First-principles data

Within r²SCAN with semicore states, an O atom (bonded to 3 In and 1 Ga at 2.07 to 2.26 Å) in a-In-Ga-O (cation ratio In:Ga = 2:1) (non-defective cell, melt-quench realization 5) (remark: such values missed their lab check; a learned potential made the glass) is found to have a quadrupole coupling C_Q of ¹⁷O of 2.71 MHz.

Within DFT-r2SCAN, an O atom (bonded to 3 Ga; 2.87 Å from the defect) at an O vacancy (charge +2; the missing O was bonded to 3 Ga; nearest metals Ga at 1.9 Å, Ga at 2.2 Å, Ga at 2.9 Å, Ga at 3.0 Å and Ga at 3.2 Å) in Ga<sub>2</sub>O<sub>3</sub> in the amorphous phase (remark: such values missed their lab check; a learned potential made the glass; includes a lasting rearrangement of the glass) is found to have a quadrupole coupling C_Q of ¹⁷O of 6.61 MHz and a field-gradient asymmetry η of 0.22.

Within DFT-r2SCAN, an O atom (bonded to 1 In and 2 Ga; 2.90 Å from the defect) at an O vacancy (charge 0; the missing O was bonded to 1 In and 2 Ga; nearest metals Ga at 1.5 Å, In at 1.8 Å, Ga at 2.3 Å, Ga at 3.2 Å and Ga at 3.4 Å) in amorphous In-Ga oxide (In:Ga = 1:5) (remark: such values missed their lab check; a learned potential made the glass) is found to have a quadrupole coupling C_Q of ¹⁷O of 5.03 MHz and a field-gradient asymmetry η of 0.41.

Within HSE06 on r²SCAN geometries, an O atom (bonded to 2 In and 2 Ga; 3.06 Å from the defect) at an O vacancy (charge +2; the missing O was bonded to 2 Ga; nearest metals Ga at 2.2 Å, Ga at 2.7 Å, Ga at 2.9 Å, In at 3.4 Å and In at 3.5 Å) in amorphous In-Ga oxide (In:Ga = 1:2) (remark: such values missed their lab check; a learned potential made the glass) is found to have a quadrupole coupling C_Q of ¹⁷O of 2.90 MHz.

An O atom (bonded to 2 Ga and 1 Zn at 1.82 to 1.94 Å) (the higher in coupling of 2 such) in a-Ga-Zn-O (cation ratio Ga:Zn = 2:1) (non-defective cell, melt-quench realization 3) was studied in r²SCAN with semicore states (remark: such values missed their lab check; a learned potential made the glass), where its quadrupole coupling C_Q of ¹⁷O equals 5.81 MHz.

An O atom (bonded to 1 In and 3 Zn; 3.04 Å from the defect) at interstitial H (charge -1; as a hydroxyl; nearest metals Zn at 2.4 Å, Zn at 2.4 Å, Zn at 2.5 Å, Zn at 2.6 Å and Zn at 2.6 Å) in a-In-Zn-O (cation ratio In:Zn = 1:5) was studied in DFT-r2SCAN (remark: such values missed their lab check; a learned potential made the glass; it may ionize in a larger cell; metals trap two of the electrons, and in HSE06 such forms are almost never as stable as charge +1; includes a lasting rearrangement of the glass), where its quadrupole coupling C_Q of ¹⁷O equals 2.23 MHz and its field-gradient asymmetry η equals 0.58.

Within LAK on r²SCAN geometries, an O atom (bonded to 1 In, 1 Ga and 2 Zn; 3.48 Å from the defect) at interstitial H (charge -1; as a hydroxyl; nearest metals Ga at 2.3 Å, Zn at 2.6 Å, Ga at 2.6 Å, In at 2.8 Å and Zn at 2.9 Å) in In-Ga-Zn oxide (amorphous, 1:4:1 metal atomic ratio) (remark: such values missed their lab check; a learned potential made the glass; metals trap two of the electrons, and in HSE06 such forms are almost never as stable as charge +1; includes a lasting rearrangement of the glass) is found to have a quadrupole coupling C_Q of ¹⁷O of 1.87 MHz.

Within DFT-r2SCAN, an O atom (bonded to 2 Ga and 1 Zn; 3.32 Å from the defect) at an O vacancy holding one H (charge +1; as H on metal; the missing O was bonded to 1 In, 2 Ga and 1 Zn; nearest metals Ga at 1.8 Å, Zn at 2.2 Å, In at 2.4 Å, Ga at 3.1 Å and Zn at 3.5 Å) in amorphous In-Ga-Zn oxide (In:Ga:Zn = 2:3:1) (remark: such values missed their lab check; a learned potential made the glass; includes a lasting rearrangement of the glass) is found to have a quadrupole coupling C_Q of ¹⁷O of 6.12 MHz and a field-gradient asymmetry η of 0.55.